DFT results

With HSE06+BSE, we obtain for Ca3ZnO4 (I4/mmm, no. 139) a refractive index at 589 nm including excitonic effects of 2.042.

Experimentally, CeO2 (Fm-3m) has an electronic permittivity of 5.31 (fluorite) and a refractive index of 2.42 (at 589 nm). With r²SCAN, we obtain for fluorite CeO2 a lowest optical-branch frequency at the BZ center (negative for an imaginary mode) of 267.4 cm-1, a mean electronic dielectric constant ε∞ of 6.935, a polarization-averaged long-wavelength refractive index of 2.633 and an extraordinary minus ordinary refractive index of 0.000.

With r²SCAN, we obtain for TiGaSi (Cmcm) a longest Ga–neighbour distance in the first coordination sphere of 3.167 Å.

Calculations on Si2Ge3 (R3m, no. 160) with PET-OMAD-S (machine-learned potential) yield an E_form of 0.01 eV atom⁻¹.

With GGA-PBEsol, we obtain for SnGe2N4 (Imma, no. 74) a lowest optical-branch frequency at the BZ center (negative for an imaginary mode) of 103.6 cm-1.

Calculations on Mg3BN3 (P4/mmm, no. 123) ([001] axis strained uniaxially by +2.4%) with LDA yield a total energy per atom referenced to zero strain of 4.692 meV per atom and a σ (uniaxial, tension positive) of 6.082 GPa.

Calculations on MgSnBr6 (R-3, no. 148) (under biaxial strain of +3% in the (0001) plane) with r²SCAN yield an average volume per atom of 30.1 Å³ per atom.

With GGA-PBEsol, we obtain for CsLiMgO2 (C2/m, no. 12) a lowest optical-branch frequency at the BZ center (negative for an imaginary mode) of 34.62 cm-1.

In experiments on SnSe2 (CdI2 type (C6), P-3m1) at ambient pressure, the band gap is 1.0 eV (indirect). Calculations on 1T-SnSe2 (under 1 GPa) with DD-r²SCANH yield a computed electronic band gap of 1.27 eV.

Calculations on Ba2SrCu6Al3 (C2/m, no. 12) with LDA (remark: doubtful: it includes the strain energy of another functional's geometry) yield an E_form of -0.19 eV atom⁻¹.

With r²SCAN, we obtain for NbCu3 (P63/mmc) a ρ_calc of 8.856 g/cm^3, an average nearest-neighbor distance ⟨dNN⟩ of 2.581 Å, a length of lattice vector a of 5.436 Å, a c-axis lattice parameter of 4.155 Å and an average nearest-neighbor distance at the 12-coordinate Cu site of 2.654 Å.

As measured, unstrained NiSi (Pnma) has a band gap of 0 eV (metallic, no gap). Calculations on MnP-type NiSi (+2% biaxial (100) strain at constant perpendicular cell length) with LDA yield a computed electronic band gap of 0.00 eV.

With BEEF-vdW, we obtain for Ga4AsP2Sb (I-4, no. 82) a conduction-band effective mass of 0.04 mₑ.

With vdW-DF3-opt1, we obtain for Cd2Ag3 (Immm, no. 71) (-4.5% axial strain along [001] at fixed cross-section) an electronic density of states near the Fermi level (within about 0.2 eV) of 0.278 states/eV per atom.

Calculations on Ba2LaRuO6 (R-3, no. 148) (+2% axial strain along [0001] at fixed cross-section) with HSE (remark: not the ground state) yield a net magnetic moment μ of 0.30 μB per atom.

Calculations on MoN2 (P63/mmc) with PBEsol+DMFT yield a computed electronic band gap of 1.24 eV.

Calculations on SrLaAg2Ga2 (P-3m1, no. 164) with HSE (remark: doubtful: it relaxed to a cell whose proportions differ from the given one's by over 8%) yield an electronic density of states near the Fermi level (within about 0.2 eV) of 0.676 states/eV per atom.

With PET-OMAD-S+D3(BJ) (machine-learned potential), we obtain for Sr2GeI6 (R-3m, no. 166) an elastic tensor component C44 of 8.78 GPa and a ν (Hill average) of 0.295.

In the lab, MnCo2Ge (Fm-3m) shows a saturation moment per atom of 1.28 μB (L21, spontaneous magnetisation at 4.2 or 5 K). Calculations on MnCo2Ge (Fm-3m) with rev-vdW-DF2+SOC yield a net magnetic moment μ of 1.25 μB per atom.

Calculations on VOs (Pm-3m) with HSE yield an average volume per atom of 13.4 Å³ per atom.

Calculations on Co4AsP3SeS3 (R3, no. 146) with LDA (remark: doubtful: it includes the strain energy of another functional's geometry) yield an E_form of -0.69 eV atom⁻¹.

With HSE, we obtain for Ni2GeO4 (Fd-3m) (at 12 GPa) (remark: without LO-TO splitting) a highest Γ-point phonon frequency of 824 cm-1.

With HISS, we obtain for Cs2P2SO5 (Imm2, no. 44) (under biaxial strain of -2% in the (001) plane) a computed Eg^dir of 6.281 eV.

Calculations on Mg2SeTe (I-42d, no. 122) (under biaxial strain of -0.75% in the (100) plane) with r²SCAN yield a computed electronic band gap of 3.02 eV.